First-principles data

Mo<sub>3</sub>MnS<sub>8</sub> (R-3m) by r2SCAN+rVV10 → E<sub>form</sub> -0.75 eV/atom
AlGa<sub>2</sub>N<sub>3</sub> (Cmc2<sub>1</sub>) by r²SCAN → E<sub>form</sub> -0.98 eV/atom
NiTiGe (P-6m2) by SevenNet-0 (machine-learned potential) → E<sub>form</sub> -0.64 eV/atom
Ga<sub>2</sub>Ti<sub>6</sub>BC (Fm-3m) by GGA-PBEsol → E<sub>form</sub> -0.57 eV/atom
ordered In<sub>0.5</sub>Ga<sub>0.5</sub>AsO<sub>4</sub> (P-1) by MACE-MPA-0 (machine-learned potential) → E<sub>form</sub> -1.51 eV/atom
SnLiCa (I4/mmm) by GGA-PBEsol → E<sub>form</sub> -0.50 eV/atom
ordered CuInSe<sub>0.5</sub>S<sub>0.5</sub>Te (C2) by MACE-MPA-0+D3(BJ) (machine-learned potential) → E<sub>form</sub> -0.31 eV/atom
Pt<sub>5</sub>Mn (Cmmm) by r2SCAN+rVV10 → E<sub>form</sub> -0.36 eV/atom
NbNi2Si2 (I4/mmm) by PET-OMat-S (machine-learned potential) → E<sub>form</sub> -0.59 eV/atom
AlLaSi (P-6m2) by MS1 → E<sub>form</sub> -0.67 eV/atom
SnWS<sub>2</sub>Se<sub>2</sub> (P-3m1) by PET-OMat-S (machine-learned potential) (remark: doubtful: it includes the strain energy of another functional's geometry) → E<sub>form</sub> -0.28 eV/atom
CuRuTa<sub>2</sub> (Cmmm) by r²SCAN → E<sub>form</sub> -0.11 eV/atom
PdZrSi (P-62m) by HSE06 (remark: doubtful: it includes the strain energy of another functional's geometry) → E<sub>form</sub> -1.10 eV/atom
Ca<sub>2</sub>BaI<sub>4</sub>Br<sub>2</sub> (C2) by GGA-PBEsol → E<sub>form</sub> -1.98 eV/atom
Sc4PbGe3 (Cm) by PET-OMAD-S (machine-learned potential) → E<sub>form</sub> -0.72 eV/atom
AlSiTe<sub>3</sub> (C2/m) by rVV10 → E<sub>form</sub> -0.22 eV/atom
BiCu<sub>2</sub>In (Pmmn) by SevenNet-0 (machine-learned potential) → E<sub>form</sub> 0.06 eV/atom
ordered In<sub>0.5</sub>Al<sub>0.5</sub>S (C2/c) by GGA-PBEsol → E<sub>form</sub> -0.81 eV/atom
ZnNaK<sub>2</sub>F<sub>6</sub> (Fm-3m) by HSE06 → E<sub>form</sub> -2.39 eV/atom
ZrTiCu4In2 (P4/mmm) by AM05 → E<sub>form</sub> -0.20 eV/atom
ordered Co<sub>2</sub>Al<sub>2</sub>Si<sub>0.5</sub>Ge<sub>0.5</sub> (C2/m) by LDA (remark: doubtful: it includes the strain energy of another functional's geometry) → E<sub>form</sub> -0.58 eV/atom
ZnNi<sub>7</sub> (Fm-3m) by OFR2 → E<sub>form</sub> -0.06 eV/atom
PbCu<sub>2</sub>S<sub>2</sub>Se (Imm2) by r²SCAN → E<sub>form</sub> -0.32 eV/atom
ScLiTe<sub>2</sub> (P3m1) by TM → E<sub>form</sub> -1.19 eV/atom
Ga<sub>2</sub>Si<sub>4</sub>O<sub>11</sub> (P-1) by HSE06+D3(BJ) → E<sub>form</sub> -2.59 eV/atom
As1 Br3 Ca3 (#221) by PET-OMat-S (machine-learned potential) → E<sub>form</sub> -1.87 eV/atom
Rb2CaSnO4 (P2/m) by MACE-MPA-0+D3(BJ) (machine-learned potential) → E<sub>form</sub> -2.13 eV/atom
SnHf<sub>3</sub>O<sub>8</sub> (P2) by r²SCAN → E<sub>form</sub> -3.29 eV/atom
Al<sub>5</sub>NiLa<sub>3</sub> (P-62m) by GGA-PBEsol → E<sub>form</sub> -0.43 eV/atom
MoYN<sub>3</sub> (Cmcm) by SevenNet-l3i5 (machine-learned potential) → E<sub>form</sub> -0.93 eV/atom
ScSrSb (P4/nmm) by PET-OMAD-S (machine-learned potential) → E<sub>form</sub> -0.85 eV/atom
WTi<sub>4</sub> (R-3m) by LDA → E<sub>form</sub> 0.01 eV/atom